1. amorphous InGaZnO4, O atom (bonded to 2 In, 1 Ga and 1 Zn; 3.62 Å from the defect) at interstitial H (charge -1; as a hydroxyl; nearest metals Zn at 2.4 Å, Ga at 2.5 Å, Ga at 2.7 Å, Zn at 2.9 Å and Zn at 2.9 Å): r2SCAN (remark: not checked against measurements; a learned potential made the glass; it may ionize in a larger cell; metals trap two of the electrons, and in HSE06 such forms are almost never as stable as charge +1; without the cell's charged background, about 0.2 eV higher per unit of positive charge; with the core hole its sign may differ) O 1s BE shift (initial state only) vs. mean O BE of the defect-free film 0.32 eV, initial-state oxygen 1s core-electron binding energy minus that of the same atom without the defect -0.12 eV
2. amorphous In-Ga-Zn oxide (In:Ga:Zn = 2:1:1), O atom (bonded to 3 In and 1 Zn; 3.89 Å from the defect) at interstitial H (charge -1; as a hydroxyl; nearest metals Ga at 2.4 Å, Zn at 2.5 Å, In at 2.6 Å, Zn at 2.7 Å and Ga at 3.1 Å): r2SCAN (remark: not checked against measurements; a learned potential made the glass; metals trap two of the electrons, and in HSE06 such forms are almost never as stable as charge +1; includes a lasting rearrangement of the glass; without the cell's charged background, about 0.2 eV higher per unit of positive charge; with the core hole its sign may differ) O 1s BE shift (initial state only) vs. mean O BE of the defect-free film -0.17 eV, initial-state oxygen 1s core-electron binding energy minus that of the same atom without the defect -0.11 eV
3. amorphous indium gallium zinc oxide with an atomic ratio of In:Ga:Zn = 1:1:4, O atom (bonded to 1 In, 1 Ga and 2 Zn; 3.41 Å from the defect) at an O vacancy holding one H (charge +1; as H on metal; the missing O was bonded to 1 In, 1 Ga and 1 Zn; nearest metals In at 1.8 Å, Zn at 2.5 Å, Ga at 2.6 Å, In at 3.2 Å and Zn at 3.4 Å): r2SCAN (remark: not checked against measurements; a learned potential made the glass; without the cell's charged background, about 0.2 eV higher per unit of positive charge; with the core hole its sign may differ) O 1s BE shift (initial state only) vs. mean O BE of the defect-free film 0.24 eV, initial-state oxygen 1s core-electron binding energy minus that of the same atom without the defect 0.16 eV
4. amorphous indium gallium zinc oxide with an atomic ratio of In:Ga:Zn = 1:3:2, O atom (bonded to 1 Ga and 2 Zn; 3.33 Å from the defect) at an O vacancy holding one H (charge -1; as H on metal; the missing O was bonded to 1 In, 1 Ga and 1 Zn; nearest metals Zn at 1.5 Å, Ga at 1.6 Å, In at 2.4 Å, Ga at 3.1 Å and Zn at 3.3 Å): r2SCAN (remark: not checked against measurements; a learned potential made the glass; the structure isn't a minimum in HSE06; metals trap two of the electrons, and in HSE06 such forms are almost never as stable as charge +1; without the cell's charged background, about 0.2 eV higher per unit of positive charge; with the core hole its sign may differ) O 1s BE shift (initial state only) vs. mean O BE of the defect-free film -0.54 eV, initial-state oxygen 1s core-electron binding energy minus that of the same atom without the defect -0.27 eV
5. amorphous indium gallium zinc oxide with an atomic ratio of In:Ga:Zn = 1:2:1, O atom (bonded to 3 Ga; to 3 Ga and 1 Zn without the defect; 3.97 Å from the defect) at interstitial H (charge +1; as a hydroxyl; nearest metals Zn at 2.3 Å, Ga at 2.5 Å, In at 2.7 Å, Zn at 2.8 Å and Ga at 3.0 Å): r2SCAN (remark: not checked against measurements; a learned potential made the glass; includes a lasting rearrangement of the glass; without the cell's charged background, about 0.2 eV higher per unit of positive charge; with the core hole its sign may differ) O 1s BE shift (initial state only) vs. mean O BE of the defect-free film 0.01 eV, initial-state oxygen 1s core-electron binding energy minus that of the same atom without the defect -0.23 eV
6. amorphous In-Ga-Zn oxide (In:Ga:Zn = 4:2:3), O atom (bonded to 2 In, 1 Ga and 1 Zn; 3.15 Å from the defect) at an O vacancy (charge +2; the missing O was bonded to 1 In, 1 Ga and 2 Zn; nearest metals Zn at 2.3 Å, Zn at 2.3 Å, Ga at 2.9 Å, Ga at 3.2 Å and In at 3.7 Å): r2SCAN (remark: not checked against measurements; a learned potential made the glass; includes a lasting rearrangement of the glass; without the cell's charged background, about 0.2 eV higher per unit of positive charge; with the core hole its sign may differ) O 1s BE shift (initial state only) vs. mean O BE of the defect-free film 0.73 eV, initial-state oxygen 1s core-electron binding energy minus that of the same atom without the defect 0.07 eV
7. amorphous In-Ga-Zn oxide (In:Ga:Zn = 1:3:6), O atom (bonded to 1 Ga and 3 Zn; 3.18 Å from the defect) at an O vacancy holding one H (charge +1; as H on metal; the missing O was bonded to 1 Ga and 3 Zn; nearest metals Ga at 1.7 Å, Zn at 2.1 Å, Zn at 2.4 Å, Zn at 2.8 Å and Zn at 3.3 Å): r2SCAN (remark: not checked against measurements; a learned potential made the glass; without the cell's charged background, about 0.2 eV higher per unit of positive charge; with the core hole its sign may differ) O 1s BE shift (initial state only) vs. mean O BE of the defect-free film 0.40 eV, initial-state oxygen 1s core-electron binding energy minus that of the same atom without the defect 0.26 eV
8. amorphous indium gallium zinc oxide with an atomic ratio of In:Ga:Zn = 5:1:3, O atom (bonded to 4 In; to 3 In and 1 Zn without the defect; 3.92 Å from the defect) at an O vacancy holding two H (charge +2; as one H on metal and a hydroxyl; the missing O was bonded to 3 In and 1 Zn; nearest metals In at 2.1 Å, In at 2.1 Å, In at 2.6 Å, Zn at 2.7 Å and In at 3.6 Å): r2SCAN (remark: not checked against measurements; a learned potential made the glass; includes a lasting rearrangement of the glass; without the cell's charged background, about 0.2 eV higher per unit of positive charge; with the core hole its sign may differ) O 1s BE shift (initial state only) vs. mean O BE of the defect-free film 0.12 eV, initial-state oxygen 1s core-electron binding energy minus that of the same atom without the defect 0.42 eV
9. amorphous In-Ga-Zn oxide (In:Ga:Zn = 5:1:6), O atom (bonded to 1 In and 2 Zn; 1.61 Å from the defect) at an O vacancy holding two H (charge +2; as one H on metal and a hydroxyl; the missing O was bonded to 2 In and 1 Ga; nearest metals Ga at 1.7 Å, In at 2.1 Å, Zn at 3.2 Å, In at 3.3 Å and Zn at 3.4 Å): r2SCAN (remark: not checked against measurements; a learned potential made the glass; without the cell's charged background, about 0.2 eV higher per unit of positive charge; with the core hole its sign may differ) O 1s BE shift (initial state only) vs. mean O BE of the defect-free film 0.19 eV, initial-state oxygen 1s core-electron binding energy minus that of the same atom without the defect 0.33 eV
10. amorphous In-Zn oxide (In:Zn = 1:3), O atom (bonded to 2 In and 2 Zn; 2.94 Å from the defect) at an O vacancy holding one H (charge -1; as H on metal; the missing O was bonded to 1 In and 3 Zn; nearest metals Zn at 1.9 Å, Zn at 2.0 Å, Zn at 2.1 Å, In at 2.1 Å and Zn at 3.0 Å): r2SCAN (remark: not checked against measurements; a learned potential made the glass; it may ionize in a larger cell; metals trap two of the electrons, and in HSE06 such forms are almost never as stable as charge +1; without the cell's charged background, about 0.2 eV higher per unit of positive charge; with the core hole its sign may differ) O 1s BE shift (initial state only) vs. mean O BE of the defect-free film 0.12 eV, initial-state oxygen 1s core-electron binding energy minus that of the same atom without the defect 0.07 eV
11. amorphous form of Ga2O3, O atom (bonded to 3 Ga; 3.02 Å from the defect) at an O vacancy holding one H (charge -1; as H on metal; the missing O was bonded to 3 Ga; nearest metals Ga at 1.6 Å, Ga at 1.6 Å, Ga at 2.1 Å, Ga at 3.3 Å and Ga at 3.4 Å): r2SCAN (remark: not checked against measurements; a learned potential made the glass; metals trap two of the electrons, and in HSE06 such forms are almost never as stable as charge +1; without the cell's charged background, about 0.2 eV higher per unit of positive charge; with the core hole its sign may differ) O 1s BE shift (initial state only) vs. mean O BE of the defect-free film 0.34 eV, initial-state oxygen 1s core-electron binding energy minus that of the same atom without the defect -0.10 eV